First-principles data

Task: estimate the r²SCAN+U+rVV10 result for Fe₂(C₂O₄)(HPO₄)₂·2H₂O in P1̄.
Answer: mean Bader basin volume (Fe) 7.6 Å³, mean Bader basin volume (H) 1.6 Å³, mean Bader basin volume (C) 4.5 Å³, mean Bader basin volume (P) 2.8 Å³ and mean Bader basin volume (O) 15.8 Å³

Task: estimate the r2SCAN meta-GGA result for AlCaGe₂ in P3̄m1.
Answer: mean Bader basin volume (Ca) 14.5 Å³, mean Bader basin volume (Al) 8.6 Å³ and mean Bader basin volume (Ge) 32.5 Å³

Q: What does r²SCAN+rVV10 shifted to the HSE06 gap give for Bi6SiTe10 in R-3m?
A: The refractive index at long wavelengths is 5.29, the electronic permittivity is 28.0, the refractive index at 589 nm is 6.32, the birefringence at long wavelengths is 0.248, the birefringence at 589 nm is 0.399 and the onset of direct absorption at 1 per μm is 1.04 eV.

Task: estimate the r2SCAN meta-GGA result for Al₇Cu₂Y₂Ca in R3̄m.
Answer: reflectance (450 nm) 58 %, reflectance (550 nm) 60 %, reflectance (633 nm) 59 % and reflectance (650 nm) 60 %

Q: What does r2SCAN meta-GGA give for tetragonal CuMnAs in P4/nmm?
A: The states at the Fermi level per eV per atom of its element (Mn 3d) is 0.20, the states at the Fermi level per eV per atom of its element (Cu 3d) is 0.027, the states at the Fermi level per eV per atom of its element (As 4s) is 0.007 and the states at the Fermi level per eV per atom of its element (As 4p) is 0.080.

Task: estimate the r²SCAN+rVV10 result for UGaCl₆ in C2/m.
Answer: hole mass (at 7° from [101]) 1.6 m_e and hole mass (at 9° from [10−1]) 2.3 m_e

Q: What does r²SCAN+rVV10 shifted to the HSE06 gap give for CsLaZn2Cl8 in R-3?
A: The onset of direct absorption at 1 per μm is 5.41 eV, the calculated onset above band gap is 0.15 eV, the onset of direct absorption at 10 per μm is 6.44 eV, the direct absorption at 589 nm is 0.00 per μm and the efficiency of an ideal solar cell 0.5 μm thick by direct absorption is 0.0 %.

Task: estimate the r²SCAN+rVV10 result for C₁₂H₁₄N₄O₃ in P1̄.
Answer: elastic constant (C44) 2.7 GPa, elastic constant (C55) 5.2 GPa, elastic constant (C66) 6.4 GPa, elastic constant (C14) 1.4 GPa, elastic constant (C15) -1.4 GPa and elastic constant (C16) 1.6 GPa